[r2SCAN] Y2CuGa [P4/mmm]: elastic stiffness constant C11 = 117 GPa, elastic stiffness constant C12 = 45.7 GPa, elastic stiffness constant C13 = 51.5 GPa, elastic stiffness constant C33 = 124 GPa, elastic stiffness constant C44 = 44.5 GPa, elastic stiffness constant C66 = 43.1 GPa
[r2SCAN] orthorhombic VRuRh4 [Cmmm, no. 65]: elastic stiffness constant C44 = 186 GPa, elastic stiffness constant C55 = 222 GPa, elastic stiffness constant C66 = 189 GPa
[r2SCAN] orthorhombic Hf2MnCo6 [Fmmm, no. 69]: elastic stiffness constant C11 = 322 GPa, elastic stiffness constant C12 = 92.1 GPa, elastic stiffness constant C13 = 107 GPa, elastic stiffness constant C22 = 284 GPa, elastic stiffness constant C23 = 108 GPa, elastic stiffness constant C33 = 318 GPa
[r2SCAN] monoclinic CaYIr [C2/m, no. 12]: elastic stiffness constant C44 = 32.8 GPa, elastic stiffness constant C55 = 26.5 GPa, elastic stiffness constant C66 = 29.7 GPa, elastic stiffness constant C15 = 6.9 GPa, elastic stiffness constant C25 = 2.9 GPa, elastic stiffness constant C35 = 15.4 GPa
[r2SCAN] W2Co5Ir [Amm2]: elastic stiffness constant C11 = 479 GPa, elastic stiffness constant C12 = 118 GPa, elastic stiffness constant C13 = 127 GPa, elastic stiffness constant C22 = 439 GPa, elastic stiffness constant C23 = 197 GPa, elastic stiffness constant C33 = 498 GPa
[r²SCAN+rVV10] cubic RbK2BiSe3 [P213, no. 198]: elastic stiffness constant C11 = 33.6 GPa, elastic stiffness constant C12 = 8.4 GPa, elastic stiffness constant C44 = 7.9 GPa
[r²SCAN+rVV10] Ag2CuVTe4 [P-42m]: elastic stiffness constant C11 = 44.7 GPa, elastic stiffness constant C12 = 15.0 GPa, elastic stiffness constant C13 = 16.9 GPa, elastic stiffness constant C33 = 49.0 GPa, elastic stiffness constant C44 = 11.5 GPa, elastic stiffness constant C66 = 7.2 GPa
[r2SCAN] NbV2Au2 [I4/mmm]: elastic stiffness constant C11 = 185 GPa, elastic stiffness constant C12 = 124 GPa, elastic stiffness constant C13 = 120 GPa, elastic stiffness constant C33 = 225 GPa, elastic stiffness constant C44 = 74.9 GPa, elastic stiffness constant C66 = 89.5 GPa
[r²SCAN+U] triclinic Co2Mn3Cr(PO4)6 [P1, no. 1]: elastic stiffness constant C45 = 6.5 GPa, elastic stiffness constant C46 = -6.9 GPa, elastic stiffness constant C56 = 20.0 GPa
[r2SCAN] monoclinic Sr2MnN2 [C2/m, no. 12]: elastic stiffness constant C44 = 30.7 GPa, elastic stiffness constant C55 = 34.8 GPa, elastic stiffness constant C66 = 34.2 GPa, elastic stiffness constant C15 = 6.2 GPa, elastic stiffness constant C25 = -1.3 GPa, elastic stiffness constant C35 = 9.5 GPa
[r2SCAN] trigonal Ti6Sn2O [P-3m1, no. 164]: elastic stiffness constant C11 = 188 GPa, elastic stiffness constant C12 = 134 GPa, elastic stiffness constant C13 = 76.9 GPa, elastic stiffness constant C33 = 238 GPa, elastic stiffness constant C44 = 53.5 GPa, elastic stiffness constant C14 = -33.0 GPa
[r²SCAN+rVV10] monoclinic C7H7CuNO6 [C2/c, no. 15]: elastic stiffness constant C11 = 126 GPa, elastic stiffness constant C12 = 46.4 GPa, elastic stiffness constant C13 = 11.3 GPa, elastic stiffness constant C22 = 126 GPa, elastic stiffness constant C23 = 22.9 GPa, elastic stiffness constant C33 = 27.5 GPa
[r2SCAN] triclinic Ba13Mg2 [P-1, no. 2]: elastic stiffness constant C44 = 6.2 GPa, elastic stiffness constant C55 = 4.9 GPa, elastic stiffness constant C66 = 6.7 GPa, elastic stiffness constant C14 = -0.1 GPa, elastic stiffness constant C15 = -0.7 GPa, elastic stiffness constant C16 = 1.1 GPa
[r2SCAN] monoclinic Y2MgCo2 [C2/c, no. 15]: elastic stiffness constant C44 = 30.8 GPa, elastic stiffness constant C55 = 35.2 GPa, elastic stiffness constant C66 = 34.7 GPa, elastic stiffness constant C15 = -14.4 GPa, elastic stiffness constant C25 = -2.9 GPa, elastic stiffness constant C35 = 6.5 GPa
[r²SCAN+U] triclinic Zn3Cr4(PO4)6 [P-1, no. 2]: elastic stiffness constant C11 = 330 GPa, elastic stiffness constant C12 = 88.7 GPa, elastic stiffness constant C13 = 75.2 GPa, elastic stiffness constant C22 = 233 GPa, elastic stiffness constant C23 = 112 GPa, elastic stiffness constant C33 = 211 GPa
[r²SCAN+rVV10] cubic In7Br9 [Pa-3, no. 205]: elastic stiffness constant C11 = 32.9 GPa, elastic stiffness constant C12 = 10.7 GPa, elastic stiffness constant C44 = 8.3 GPa